| Compound | Space group | Method | Share of the lattice thermal conductivity that is tunnelling between modes at 300 K by the Boltzmann equation in r2SCAN [%] | Mean lattice thermal conductivity at 300 K by the Boltzmann equation in r2SCAN [W/(m K)] | Mean width of the phonons, as a share of their frequency, in r2SCAN with dispersion forces at 300 K [%] | Lattice thermal conductivity in its worst direction at 300 K by the Boltzmann equation in r2SCAN [W/(m K)] | Ratio of the lattice thermal conductivity in r2SCAN with dispersion forces at 300 K in the best direction to that in the worst |
|---|---|---|---|---|---|---|---|
| W2SeS3 | P-6m2 | Boltzmann equation in r²SCAN+D4 | 0.00 | 100.61 | 0.2 | 1.13 | 133.6 |